Computed values

* Re on Ru's site in amorphous Ru46W28N26, mean over sites: DFT-r2SCAN (remark: not checked against measurements; a learned potential made the glass; only 2 sites gave a value) site-substitution energy against elemental bulk Re and Ru -0.20 eV
* Sn at the Σ5 (310)[001] symmetric tilt grain boundary in bcc W, 1.26 at/nm² of solute: DFT-PBEsol (remark: the same calculation in r2SCAN missed its lab check) minimum segregation energy over all sites, relative to the most stable bulk W site (negative if bound) -1.02 eV
* bond-breaking step CH$_{3}$NH$_{2}$* → CH$_{3}$* + NH$_{2}$* on the Al/Cu-terminated (101) slab of θ-CuAl$_{2}$: optB88-vdW//rev-vdW-DF2 (remark: the same calculation in rev-vdW-DF2 missed its lab check) activation barrier relative to the adsorbed reactant 1.63 eV, energy of the activated complex relative to the reactant in the gas phase 0.57 eV
* amorphous HfO$_{2}$ bearing 6.7 OH groups per square nanometer, C atom (in a molecule with no bond to the surface; bonded to 3 H and Si; one of 6 alike) of intact adsorbed SiMe3(NHSiMe3), coverage 0.84 × 10¹⁴ cm⁻²: PBEsol ΔSCF on r2SCAN+rVV10 geometries (remark: not checked against measurements; one small patch, and a learned potential made the glass) core-level C 1s binding-energy shift (relative to C bonded to 3 H and Si in gaseous SiMe3(NHSiMe3)) -0.91 eV
* pristine Rh(111) slab, band of the skeletal bend at C bonded to Ni, O and Rh (mixed with the antisymmetric Ni-C stretch of C bonded to Ni, O and Rh; the lower in wavenumber of 2 such; one mode per cell) at the reacting site after the step Ni(CO)4 → Ni(CO)3* + CO*, 1.0 nm² per periodic cell: DFT-PBEsol (remark: not checked against measurements; the product may have lower forms) surface-normal component of the infrared intensity per cell 0.0 km/mol
* H$_{2}$ adsorbed on Si(111)-(1×1)-Cl with monolayer Cl termination of the top Si atoms, non-dissociative adsorption, θ = 0.87 nm⁻²: HSE06-D3//r2SCAN+rVV10 (remark: not checked against measurements) adsorption energy E$_{ads}$ (negative = exothermic) -0.05 eV
* aqueous [Hg(HSO4)(H2O)5]⁺, octahedral, singlet, ligand bound by 1 sulfuryl O, protonated at sulfuryl O; ligand, in any protonation state: sulfate: ωB97M-V/SMD//B3LYP-D4 with no outer waters Wiberg bond order of the Hg–O bond to the ligand's sulfuryl group 0.10, lowest Hg–OH2 Wiberg bond index 0.08, Hg–H₂O Wiberg bond order (highest value) 0.16
* amorphous In-Ga-Zn-O (In:Ga:Zn = 1:2:1), O atom (bonded to 2 In and 2 Ga; 2.98 Å from the defect) at an O vacancy holding one H (charge -1; as H on metal; the missing O was bonded to 1 In, 1 Ga and 1 Zn; nearest metals Zn at 1.7 Å, Ga at 1.9 Å, In at 2.6 Å, Ga at 3.0 Å and Ga at 3.4 Å): DFT-r2SCAN (remark: such values missed their lab check; a learned potential made the glass; it may ionize in a larger cell; metals trap two of the electrons, and in HSE06 such forms are almost never as stable as charge +1; the sign means little, as η is near 1) oxygen-17 quadrupolar coupling C_Q 2.17 MHz, η (EFG) 0.93
* corundum (Al2O3), bismuth substitutional on aluminum, charge -1, spin 1/2, about C3 symmetry, nucleus: Bi with 3 O at 2.14 Å, part of the defect and with the most spin: DD-PBE0 on HSE06 geometries (remark: the isotropic part lacks core polarization) ²⁰⁹Bi isotropic hyperfine coupling constant A$_{iso}$ -1303 MHz, anisotropic ²⁰⁹Bi hyperfine constant b (A∥ = a + 2b) 969 MHz
* pristine In$_{0.5}$Ga$_{0.5}$As(110), etch step CH3F(g) → CH3 (on 1 As) + F (on 1 Ga) (CH3F breaking its C-F bond), A$_{cell}$ = 1.46 nm²: r2SCAN+rVV10 (remark: the alloy is an ordered stand-in) scissile F–C bond length in the transition structure 1.81 Å, lower limit on the imaginary-mode frequency ν$_{i}$ at the saddle point 484 cm⁻¹
* wurtzite AlN in P63mc, C on N's site next to Si on Al's site, charge +1, spin 1/2, about Cs symmetry, nucleus: Al with 3 N at 1.87 to 1.91 Å and 1 C at 1.99 Å, 1.99 Å from the atom with the most spin, mean of 2 alike: PBEsol on HSE06 geometries ²⁷Al nuclear quadrupole coupling constant (NQCC) 4.01 MHz, Voronoi spin population of the atom 0.012 electrons
* MgZnO2 in Pmc21, interstitial F, an ordered alloy, in the growth that favours it most, with chemical potentials relative to the elements of -3.34 eV for F: r2SCAN with HSE06 band edges + a polaron self-interaction correction (remark: a lower state may be missing; the host itself is unstable; the chemical potentials are unsure; not checked against measurements) formation energy E$_{f}$ of the defect with charge 0 for a Fermi level at the top of the valence band 2.69 eV
* amorphous InGaZnO4 (cooled at 3 K/ps), nearest metal to an H on metal at an O vacancy holding one H (charge +1): HSE06 on r2SCAN geometries (remark: such values missed their lab check; a learned potential made the glass; some sites include a lasting rearrangement of the glass) ⁷¹Ga nuclear quadrupole coupling constant C_Q (largest absolute value, 10 sites with Ga in that position) 22.9 MHz, standard deviation (1σ) of the magnitude of the ⁷¹Ga quadrupolar coupling constant C_Q over 10 sites where that atom is Ga 3.9 MHz
* the gas-phase reaction Hf(CH3)2Cp2 + SiCl(OSiH3)3 → Hf(CH3)Cp2Cl + Si(CH3)(OSiH3)3, second reactant: a molecular model of a chloride; surface modeled: silica: transition-state theory with Eckart tunneling on ωB97M-V//ωB97X-D3(BJ) (remark: not checked against measurements; part of the path wasn't followed, so the barrier may be higher) decadic logarithm of the reaction rate constant in cm³ per molecule per second at 100 °C in the high-pressure limit -33.9, decadic logarithm of the reaction rate constant in cm³ per molecule per second at 200 °C in the high-pressure limit -30.5, decadic logarithm of the reaction rate constant in cm³ per molecule per second at 300 °C in the high-pressure limit -28.3, decadic logarithm of the reaction rate constant in cm³ per molecule per second at 400 °C in the high-pressure limit -26.7
* SiO$_{2}$(101) (α-cristobalite, single SiOH: 4.9 nm⁻²), C atom (in C6H18Cl2GeSbSi2; bonded to 3 H and Si; one of 6 alike) of the adsorbed product of the step O-GeCl3* + Sb(SiMe3)3 → O-GeCl2(Sb(SiMe3)2)* + SiMe3Cl (earlier: GeCl4 binds at O-H and loses Cl as HCl), coverage 0.61 × 10¹⁴ cm⁻²: PBEsol ΔSCF on r2SCAN+rVV10 geometries (remark: its lab check passed, but had no case like this; the product may have lower forms; less sure, as electrons probably drifted into a level that the hole pulls down) BE(C 1s) relative to E$_{vac}$ of the surface prior to adsorption (single-line experimental calibration) 289.74 eV
* second transition state in the aqueous cleavage of the Si-Si bond of SiH(SiH3)(OH)-SiH3 (a cluster model of silicon) by F⁻ with NH4⁺, 3 further explicit waters, etchant at 1 mol/L, its parts already together, associative path; at this point: Si-Si breaks: ωB97M-V/SMD//B3LYP-D4 Si-Si Wiberg bond order (bond to the leaving group) 0.33, IAO net charge q(Si) of the central atom 1.16 e, IAO-derived partial atomic charge on the Si being displaced -0.17 e
* monoclinic zirconia, Te$_\text{O}$ center, charge -1, spin 1/2, on the O site with 3 Zr at a mean 2.09 Å, about C1 symmetry, nucleus: Zr with 7 O at 2.06 to 2.26 Å, 3.22 Å from the atom with the most spin: PBEsol on HSE06 geometries (remark: hardly checked against measurements for such a metal; much of the isotropic part may be the PAW potential's error; the isotropic part is numerically unsure by about 3 MHz; the orbital term is left out, and may be large; the isotropic part lacks core polarization) isotropic ⁹¹Zr HFCC 8.68 MHz
* hydroxylated anatase TiO2(001), with 4.7 terminal OH per nm², O atom (in C4H8O; bonded to C, and to Ti of the surface; accepting an H bond from O) of reacted butanal (turned into C4H9O2 (with OH from the slab, on Ti)), coverage 0.78 per nm²: r2SCAN on r2SCAN+rVV10 geometries (remark: the real surface's full reconstruction is left out; other products may be lower) atoms-in-molecules (AIM) charge on O in the ground state -1.15 e, q$_{Bader}$(O) with the core hole (hole charge included) -0.71 e, screening electrons gained by the adsorbate with the core hole (Bader count, which overstates charge transfer) 0.42
* S diffusion along the coincidence interface of Cu(111) with Si-terminated 3C-SiC(111), matched at 13:9 surface cells, rotated by 13.9°, SiC strained by -1.4% and -1.4%: RPBE (remark: the same calculation in r2SCAN missed its lab check; an idealized interface) [$\bar{1}$01] diffusion activation energy, migration plus any defect formation 1.89 eV, [1$\bar{2}$1] diffusion activation energy, migration plus any defect formation 1.89 eV
* SiH$_{2}$CH$_{3}$ adsorbed on a silicon-terminated Mo$_{3}$Si(110) slab precovered with 7.4 bromine atoms per nm², slab cell with a surface area of 1.35 nm²: RPBE//rev-vdW-DF2 (remark: the same calculation in rev-vdW-DF2 missed its lab check on clean surfaces) formation energy (gas-phase references: CH$_{4}$, SiH$_{4}$, H$_{2}$) 1.46 eV, ΔE$_{ads}$ relative to the clean surface (positive = weaker adsorption) 1.86 eV
* N_O defect near the interface between amorphous HfO$_{2}$ and the amorphous InGaZn$_{4}$O$_{7}$ beneath it, distance to interface 2 = 1.7 Å, in a-HfO$_{2}$, Hf coordination number 3: DFT-HSE06 (remark: one site in one model; a metastable level; includes a wider rearrangement of the stack; this method missed its lab check) E$_{t}$ − E$_{v}$ (0/-1), a-InGaZn$_{4}$O$_{7}$ 1.83 eV, conduction band minimum of amorphous InGaZn$_{4}$O$_{7}$ minus the (0/-1) charge transition level 0.64 eV, E$_{t}$ − E$_{v}$ (0/-1), a-HfO$_{2}$ 1.80 eV, conduction band minimum of amorphous HfO$_{2}$ minus the (0/-1) charge transition level 3.75 eV
* adsorbed SiClF$_{2}$ on Si/Ti-terminated Ti$_{5}$Si$_{3}$(0001): RPBE//rev-vdW-DF2 (remark: the same calculation in rev-vdW-DF2 missed its lab check; the program warned about an electronic state) formation energy ΔE$_{f}$ with respect to gaseous HF, SiH$_{4}$, HCl and H$_{2}$ -4.13 eV
* InP (indium phosphide), In$_\text{i}$ center, overall spin moment 0 μB when the defect charge is +3, 1 μB when it is +2: DD-r2SCAN trap level E$_{t}$ − E$_{v}$ (3+/2+) 0.64 eV, trap depth E$_{c}$ − E$_{t}$ (3+/2+) 0.84 eV
* 4H-silicon carbide in P6$_{3}$mc, N$_\text{C}$-Mg$_\text{Si}$, 4H polytype, charge +1, spin 1, on the hexagonal site of C and the quasi-cubic site of Si, about Cs symmetry, nucleus: Si with 4 C at 1.85 to 1.88 Å, 1.85 Å from the atom with the most spin, mean of 2 alike, the higher in isotropic coupling's size of 2 such: r2SCAN on HSE06 geometries (remark: the isotropic part lacks core polarization) isotropic hyperfine interaction with the ²⁹Si nucleus 12.6 MHz, ²⁹Si dipolar hyperfine coupling T (A∥ = a$_{iso}$ + 2T) 0.31 MHz
* a Si dangling bond (backed by three O) near the interface of SiO2 on Si0.5Ge0.5(001) strained to Si, 3.6 Å into the amorphous SiO2 from interface 2, total charge 0, reaction: Si-F + H2O → Si-OH + HF: DFT-r2SCAN (remark: one path at one site in one model; the products have a lower arrangement; not checked against measurements) reverse barrier 0.63 eV, E$_{FS}$ − E$_{IS}$ 0.64 eV
* reaction of HF with AlCl2(SbH2)(H2O) in water to give AlFCl2(H2O) and SbH3, 1 M in pure H2O, no dissociation, no explicit solvent waters: DLPNO-CCSD(T)/CBS//B3LYP-D4 plus ωB97M-V/SMD solvation (remark: checked against only a few measurements; the continuum hydrates HF too weakly) ΔG$_{rxn}$ at 25 °C -133.8 kJ/mol
* HfZrO4 in Pc, Ta on Hf's site next to a vacancy of O, polar orthorhombic phase, Hf and Zr in alternate (001) planes, charge 0, spin 1/2, on the O site with 2 Hf and 2 Zr at a mean 2.19 Å, about C1 symmetry, nucleus: Zr with 6 O at 2.07 to 2.36 Å, 3.27 Å from the atom with the most spin: DD-PBE0 on HSE06 geometries (remark: hardly checked against measurements for such a metal; the isotropic part is numerically unsure by about 3 MHz; the isotropic part lacks core polarization) isotropic ⁹¹Zr HFCC 13.2 MHz
* ordinary carbon-carbon bond near the boundary between SiO$_{2}$ and the polar faces of the 4H polytype of SiC (model 4), depth 1.1 Å in the 4H-SiC, SiO$_{2}$ on Si-face (0001), interface 1: DFT-HSE06 (remark: one site in one model; shallow levels aren't counted) q (stable for all E$_{F}$ in the 4H-SiC gap) 0.00 e
* Ni(CH$_{3}$C(CH$_{2}$)CH$_{3}$)* → Ni* + CH$_{3}$C(CH$_{2}$)CH$_{3}$* on the Al-terminated NiAl(100) surface: r2SCAN+rVV10//rev-vdW-DF2 (remark: the same calculation in rev-vdW-DF2 missed its lab check; the barrier may be too low, as DFT didn't follow the whole path) activation barrier relative to the adsorbed reactant 0.94 eV
* amorphous In-Ga-Zn-O (In:Ga:Zn = 1:4:1), Ga atom (neighbours O at 1.84, 1.85 and 1.99 Å; H at 1.56 Å; nearest metal Ga at 2.99 Å; 1.56 Å from the defect) at an O vacancy holding two H (charge 0; as two H on metals; the missing O was bonded to 2 Ga and 1 Zn; nearest metals Ga at 1.8 Å, Ga at 2.4 Å, Zn at 2.6 Å, Ga at 3.0 Å and Ga at 3.6 Å): HSE06 on r2SCAN geometries (remark: such values missed their lab check; a learned potential made the glass; includes a lasting rearrangement of the glass) ⁷¹Ga quadrupolar coupling constant C_Q 27.4 MHz, η (EFG) 0.75
* amorphous In-Ga-Zn oxide (In:Ga:Zn = 1:3:6), O atom (bonded to 1 In, 1 Ga and 1 Zn; 3.07 Å from the defect) at an O vacancy holding one H (charge -1; as H on metal; the missing O was bonded to 1 In, 1 Ga and 2 Zn; nearest metals Zn at 1.5 Å, Ga at 1.7 Å, Zn at 2.0 Å, In at 2.6 Å and Ga at 3.5 Å): DFT-r2SCAN (remark: such values missed their lab check; a learned potential made the glass; metals trap two of the electrons, and in HSE06 such forms are almost never as stable as charge +1; the sign means little, as η is near 1) oxygen-17 quadrupolar coupling C_Q 4.32 MHz, η (EFG) 0.91
* amorphous ternary oxide containing indium and gallium in a mole ratio of 1 to 2, O atom (bonded to 2 In and 2 Ga; 2.48 Å from the defect) at an O vacancy holding one H (charge -1; as H on metal; the missing O was bonded to 1 In and 2 Ga; nearest metals Ga at 1.5 Å, In at 1.6 Å, Ga at 2.3 Å, Ga at 3.3 Å and In at 3.4 Å): LAK on r2SCAN geometries (remark: such values missed their lab check; a learned potential made the glass; metals trap two of the electrons, and in HSE06 such forms are almost never as stable as charge +1) oxygen-17 quadrupolar coupling C_Q -1.69 MHz